{"compound": "SiH₂F₂* → SiH₂F* + F* on the Ni/Si-terminated NiSi(010) surface (lattice parameters b < a < c)", "method": "harmonic transition-state theory on rev-vdW-DF2", "remark": "this method missed its lab check on barriers; a bond is so stretched that an adsorbate may be little more than its pieces", "300 °C reverse rate constant per site at unit coverages, log10(k/s⁻¹)": 2.1}
{"compound": "polar orthorhombic (Pca21) HfO2 with Sc on 6.25% of the cation sites and compensating vacancies on 1.56% of the O sites", "system": "(001) film at 0% biaxial strain, one quasi-random Hf30Sc2O63 cell, uniform polarization reversal with oxygen crossing the cation planes, through Pbcm", "method": "r²SCAN", "remark": "the same calculation in r2SCAN+rVV10 missed its lab check; real films switch at far lower fields", "theoretical intrinsic coercivity from the steepest slope of the polarization-reversal path, forward [MV/cm]": 19.1, "intrinsic coercive field from the maximum slope of the switching path, backward [MV/cm]": 19.1}
{"compound": "zirconium diboride", "space_group": "No. 191", "system": "vacancy-mediated Pd diffusion, replacing zirconium, with a zirconium-site vacancy as its partner", "method": "r²SCAN", "Bader atomic charge of palladium in the transition-state configuration [e]": -0.30, "local magnetic moment on Pd in the transition state [μ_B]": 0, "V_rel (saddle point) [Å^3]": 2.0, "d_min(Pd-B) at the TS [angstrom]": 2.26, "d_min(Pd-Zr) at the TS [angstrom]": 2.69}
{"compound": "ZrF₄ (β polymorph), (1̄11) surface", "system": "ligand transfer F* + Ga(CH3)3 → CH3* + GaF(CH3)2, which hands CH3 to a top Zr atom (originally bonded to 6 F), surface area of 1.80 nm² per cell", "method": "transition-state theory on ωB97M-V//r2SCAN+rVV10", "remark": "r2SCAN+rVV10 missed its lab check on barriers; a higher saddle may lie on the way; a lower path may exist; the products lie above the transition state", "log10 of the reaction rate per free site (s⁻¹) from the gas at 1 Torr and 150 °C": 0.3, "log10 of the reaction rate per free site (s⁻¹) from the gas at 1 Torr and 250 °C": 0.1, "log10 of the reaction rate per free site (s⁻¹) from the gas at 1 Torr and 350 °C": -0.1, "base-10 logarithm of the forward rate constant in s⁻¹ at 150 °C, with the adsorbed state as the initial state": 5.6, "base-10 logarithm of the forward rate constant in s⁻¹ at 250 °C, with the adsorbed state as the initial state": 6.6, "base-10 logarithm of the forward rate constant in s⁻¹ at 350 °C, with the adsorbed state as the initial state": 7.3}
{"compound": "tantalum", "space_group": "No. 229", "system": "Fe substituting for Ta at the unstable stacking fault for 1/2[11̄1] slip on (110)", "method": "PBEsol on r2SCAN geometries", "remark": "not checked against measurements; this method finds another magnetic state", "E_seg at the site nearest the fault plane, negative for binding [eV]": 0.069}
{"compound": "rutile (titanium dioxide)", "system": "Ru_Ti, net spin moment: 2 μB for charge 0, 1 μB for charge -1", "method": "HISS", "remark": "depends on the cell's size; such values missed their lab check", "vertical photoluminescence energy for electron capture at charge 0 [eV]": 0.78, "vertical photoionisation energy for electron release from charge state -1 [eV]": 2.41}
{"compound": "perovskite CaTiO3 with 6 Pb for Ca in 8 formula units", "system": "one quasi-random cell, stress-free, space group Pmm2, pseudocubic axes a ≤ b ≤ c, single domain at 0 K and fixed strain", "method": "GGA-PBEsol", "remark": "the same calculation in r2SCAN+rVV10 missed its lab check; functionals give different forms of the perovskite cell; the cell is polar, so this may be a frozen ferroelectric's response; r2SCAN+rVV10 overestimates undoped CaTiO3's permittivity", "b-axis relative permittivity between −1 and +1 MV/cm": 50.0, "induced dipole moment per unit volume along b in a 1 MV/cm field [μC/cm²]": 4.34, "stored energy density ∫E dP from 0 to 1 MV/cm along b [J/cm³]": 2.16}
{"compound": "indium phosphide", "system": "(B_In–Hᵢ) defect complex, charge +1, C3v symmetry, local vibrational mode: the 9th highest of 10, mostly of atoms other than the defect's H and B, in a phonon gap", "method": "r²SCAN", "remark": "its lab check passed, but had no case like this", "harmonic frequency shift on replacing the defect's hydrogen with deuterium [cm⁻¹]": -2.3, "H/D wavenumber ratio in the harmonic approximation on deuteration of the defect": 1.010}